First-principles data

Crystal  Space group  Case  Functional  Remark  Energy of formation [eV/atom]  expt.
orthorhombic Mg2PtS4  Imma, orthorhombic  -  MS2  doubtful: it includes the strain energy of another functional's geometry  -1.0  -
cubic Ca3Se4Sn  Pm-3m, cubic  -  PBEsol  -  -1.6  -
tetragonal ordered Hf2.5Ti0.5Si2  P4/m, tetragonal  -  PBEsol  -  -0.9  -
orthorhombic Pd2PtZr  Cmcm, orthorhombic  -  PET-MAD-S 1.6 (machine-learned potential)  -  -1.0  -
Np2Rh2In  P4/mbm  -  r2SCAN  doubtful: it includes the strain energy of another functional's geometry  -0.6  -
cubic CrMn3Pt12  Im-3m, cubic  -  PBEsol  -  -0.3  -
hexagonal ordered W0.5Mo0.5Ge  P-6m2, hexagonal  -  HSE06  doubtful: it includes the strain energy of another functional's geometry  0.1  -
monoclinic Al2H2O10SeTe  C2, monoclinic  -  r2SCAN  -  -1.6  -
monoclinic BaGaGeSb3  P21/m, monoclinic  -  HSE06  doubtful: it includes the strain energy of another functional's geometry  -0.3  -
tetragonal NiSe  P42/mnm, tetragonal  -  PET-OMat-S (machine-learned potential)  -  -0.2  NiSe (phase not stated): formation enthalpy = -74.9 kJ/mol, or -0.388 eV/atom (298 K)
tetragonal Cu5Hf2Zr  I4/mmm, tetragonal  -  PBEsol  -  -0.1  -
hexagonal Br2HLa  P63/mmc, hexagonal  -  r²SCAN+rVV10  doubtful: it includes the strain energy of another functional's geometry  -2.0  -
HfCoGe  Pnma  -  TM  doubtful: it includes the strain energy of another functional's geometry  -0.8  -
BaIrNiSi2  I-4m2  -  OFR2  doubtful: it includes the strain energy of another functional's geometry  -0.7  -
monoclinic AsAu2O8P  C2, monoclinic  -  HSE06  -  -1.1  -
Au7Ag2In2  C2/m  -  PBEsol  -  -0.1  -
tetragonal AlLiSe2  I-42d, tetragonal  -  TM  -  -1.1  -
monoclinic NiS6Ta2  C2/m, monoclinic  two-dimensional crystal, 1 layer  HSE06+D3(BJ)  doubtful: it includes the strain energy of another functional's geometry  -1.0  -
Cs3Ag2Cl3IBr  I-4m2  -  PBEsol  -  -1.3  -
tetragonal BeCd4S5  I-4, tetragonal  -  PBEsol  -  -0.7  -
ZnCdHg6Te8  Pm  -  N12  doubtful: it includes the strain energy of another functional's geometry  -0.2  -
BaMg2AuAg  I4mm  -  HSE06  doubtful: it includes the strain energy of another functional's geometry  -0.4  -
hexagonal InRuSiZr6  P-6, hexagonal  -  LDA  -  -0.5  -
tetragonal ordered Zr0.8Ti0.2C  I4/mmm, tetragonal  -  r²SCAN+SOC  -  -1.0  -